Task: estimate the MACE-MPA-0 (machine-learned potential) result for ScGaO3 (R-3) (remark: doubtful: the cell and its end members may not have kept one structure).
Answer: energy of mixing from Sc2O3 and Ga2O3 in the R-3 structure 45.46 meV/atom

Q: What does HSE03 give for ScGa3O6 (R3) (remark: doubtful: it includes the strain energy of another functional's geometry)?
A: The energy of mixing from Sc2O3 and Ga2O3 in the R-3 structure is 36.56 meV/atom.